Simulation summary

boron nitride [F-43m], interstitial boron, charge state -1, Cs symmetry, close to C2v by PBEsol at r²SCAN's lattice -> B–N bond length at the defect 1.325 Å
Rh(100) + 3.5 I/nm² (adsorbed on the bare surface), reaction HI(g) → I(surface) + 1/2 H2(g), surface area of 1.15 nm² per cell by RPBE//r²SCAN+rVV10 (remark: r2SCAN+rVV10 missed its lab check; r2SCAN+rVV10's magnetism here may be an artefact) -> integral reaction energy at this coverage, averaged from zero coverage -1.92 eV